DFT results

* α-cristobalite SiO2(101) with 4.9 single silanols per nm², band of the O-H stretch of OH bonded to Si (2 modes per cell) at the reacting site before the step Hf-O-H* + HfCl4 → Hf-O-HfCl3* + HCl (earlier: HfCl4 binds at O-H and loses Cl as HCl, then H2O replaces the grafted group's Cl with OH, releasing HCl (three times)), 1.6 nm² cell: r2SCAN+rVV10 average bond length for the stretching mode 0.963 angstrom, longitudinal interatomic force constant (Cartesian IFC) of the bond 49.2 eV/Å²
* Cl-covered Si(001)-2×1, band of the symmetric Ge-H stretch of GeH3 bonded to Ge (one mode per cell) at the reacting site after the step GeH4(g) + Cl* → GeH3* + HCl(g) (at a surface Ge atom next to Si), 2.4 nm² cell: r2SCAN+rVV10 (remark: the product may have lower forms) average bond length for the stretching mode 1.523 angstrom, longitudinal interatomic force constant (Cartesian IFC) of the bond 16.3 eV/Å²